- one F atom replacing one O atom in a-InGaZnO₄, fourfold O site in the pristine host, with Zn at 1.91 Å and In at 2.09, 2.18 and 2.27 Å: DFT (r2SCAN) (remark: a learned potential made the glass; not checked against measurements; one site in one model) energy change on filling the oxygen vacancy from ½F₂ (charge 0 before and +1 after, Fermi level at the conduction band edge, negative if favourable) -4.33 eV, energy change on filling the oxygen vacancy from ½F₂ (charge +2 before and +1 after, Fermi level at the conduction band edge, negative if favourable) -5.17 eV